DFT results

hexagonal Ti₆CuGa₂ (P6̄2m) by vdW-DF3-opt2 -> D(E) averaged from about 0.2 eV below to about 0.2 eV above E_F 1.152 states/eV per atom
monoclinic MgCdHg₄S₆ (Cm) by DFT (LDA) -> electron effective mass m* 0.06 mₑ
tetragonal RhPd₂In₄ (I4/mmm) by MS1 -> D(E) averaged from about 0.4 eV below to about 0.4 eV above E_F 0.464 states/eV per atom
tetragonal Ti₂In₃ (P4/m), vanadium-on-titanium substitution, 1 of 12 replaced by DFT (PBEsol) -> substitution energy 1.08 eV
rhombohedral ZrTaC₂ (R3̄m), neutral boron in an interstitial position (Bᵢ), supercell of 32 atoms by hybrid DFT (HSE06) -> D(E) averaged from about 0.4 eV below to about 0.4 eV above E_F 0.224 states/eV per atom
(110)-oriented tetragonal Cd₄SnS₅ surface (I4/mmm), 10.9 Å thick film by DFT (r2SCAN) -> average distance from each atom to its closest neighbor 2.649 angstrom, z_max − z_min of the slab's atomic positions 9.023 angstrom, shortest interatomic distance 2.601 angstrom
monoclinic YScN₂ (P2/m), phosphorus-on-nitrogen substitution (P_N) (site 2 of 4), 1 of 12 replaced by hybrid DFT (HSE06) -> calculated width of the largest electronic gap close to E_F 0.529 eV, calculated E_LUMO − E_HOMO 0.529 eV
monoclinic Ga₂PAs (P2₁/m) by DFT (r2SCAN) -> mean atomic volume 21.7 A^3/atom
(100)-oriented tetragonal LaPtRhGe₂ surface (P4/nmm), 8.5 Å thick film by BEEF-vdW (remark: doubtful: it includes the strain energy of another functional's geometry) -> surface energy σ 1.16 J/m^2
ZnTe by B3PW91 -> calculated width of the largest electronic gap close to E_F 2.463 eV, calculated E_LUMO − E_HOMO 2.463 eV [experiment: band gap 2.25 eV (cubic, 300 K)]
La2Al2SiGeO10 (C2) by OFR2 -> electron effective mass m* 0.47 mₑ
In2AlPAs2 (I-4m2), (100) surface, 4.2 Å film by DFT (LDA) -> EA 3.70 eV
triclinic Li₃VOF₅ (P1), iron-on-vanadium substitution (Fe_V), 1 of 4 replaced by DD-RSH-CAM -> calculated E_LUMO − E_HOMO 7.572 eV, cell spin magnetic moment 7 μ_B, largest single-site spin moment (m_max) 4.138 μ_B
L12 TiPt₃ (Pm3̄m), barium-on-titanium substitution (Ba_Ti), 1 of 8 replaced by SevenNet-0 (machine-learned potential) -> substitution energy 3.12 eV
monoclinic Al₃Ga₃S₆TeSe₂ (Cm) by PET-OMat-S (machine-learned potential) -> bulk modulus K 29 GPa
L21 ScPd₂Ga, lead-on-gallium substitution (Pb_Ga), x_Pb = 12.5% by DFT (PBEsol) -> D(E) averaged from about 0.4 eV below to about 0.4 eV above E_F 0.498 states/eV per atom
monoclinic MoO₂Cl₂ (Cc), ultrathin sheet, number of layers: 1 by r2SCAN+rVV10 -> cleaving energy 0.18 J/m^2
MgLaSc2Pd4 (R-3m), (11-20) surface, 11.4 Å film by DFT (r2SCAN) -> average distance from each atom to its closest neighbor 2.727 angstrom, z_max − z_min of the slab's atomic positions 9.289 angstrom, shortest interatomic distance 2.651 angstrom
RbPS3 (Immm), (110) surface, 16.1 Å film by DFT (LDA) (remark: doubtful: it includes the strain energy of another functional's geometry) -> surface energy σ 0.12 J/m^2
orthorhombic Zr₇TaHg₈ (Fmmm), short dopant–dopant distance by DFT (r2SCAN) -> D(E) averaged from about 0.4 eV below to about 0.4 eV above E_F 0.837 states/eV per atom, pairwise interaction energy ΔE_int (positive = repulsive) -0.041 eV
CaYO2Cl (C2/m) by DFT (PBEsol) -> elastic Debye temperature θ_D 274.5 K
TiCoSi (P-62m), Li substituting for Co, 1 in 9 by DFT (r2SCAN) -> substitution energy 1.11 eV
(100)-oriented eta-UO₃ surface, 7.8 Å thick film by HLE16 -> EA 7.69 eV
W2RuSe4 (P-1), (001) surface, 13.4 Å film by hybrid DFT (HSE06) -> surface energy σ 0.22 J/m^2